{"formula": "Ba2PtAs2", "sg": "C2/m", "xc": "DFT-r2SCAN", "closest atom–atom distance [Å]": 2.477}
{"formula": "K2HOBr", "sg": "No. 11", "xc": "DFT-HSE06", "closest atom–atom distance [Å]": 0.961}
{"formula": "Ba2PdPH", "sg": "No. 11", "xc": "DFT-HSE06", "closest atom–atom distance [Å]": 1.749}
{"formula": "Sr5Ga2", "sg": "No. 15", "xc": "DFT-r2SCAN", "closest atom–atom distance [Å]": 3.246}
{"formula": "YMoN3", "sg": "No. 15", "xc": "DFT-r2SCAN", "closest atom–atom distance [Å]": 1.758}
{"formula": "Ti2IrGe2", "sg": "C2/m", "xc": "DFT-r2SCAN", "closest atom–atom distance [Å]": 2.430}
{"formula": "Sr2ZnNAs", "sg": "No. 11", "xc": "DFT-HSE06", "closest atom–atom distance [Å]": 1.919}
{"formula": "BaAg3Sb2", "sg": "No. 12", "xc": "DFT-r2SCAN", "closest atom–atom distance [Å]": 2.795}
{"formula": "Hf4Zr2CN5", "sg": "No. 12", "xc": "DFT-r2SCAN", "closest atom–atom distance [Å]": 2.251}
{"formula": "NaSO2", "sg": "P2/c", "xc": "DFT-PBEsol", "closest atom–atom distance [Å]": 1.518}
{"formula": "SrCuInS3", "sg": "P21/m", "xc": "DFT-r2SCAN", "closest atom–atom distance [Å]": 2.338}
{"formula": "Mg2Ir3Zn6", "sg": "C2/m", "xc": "DFT-r2SCAN", "closest atom–atom distance [Å]": 2.573}
{"formula": "clinopyroxene SrCoGe2O6", "xc": "DFT-HSE06", "closest atom–atom distance [Å]": 1.717}
{"formula": "AuTe2Cl", "sg": "Cm", "xc": "DFT-r2SCAN", "closest atom–atom distance [Å]": 2.685}
{"formula": "Au3CuIn", "sg": "No. 14", "xc": "DFT-r2SCAN", "closest atom–atom distance [Å]": 2.637}
{"formula": "PdAgO2", "sg": "No. 12", "xc": "DFT-r2SCAN", "closest atom–atom distance [Å]": 2.013}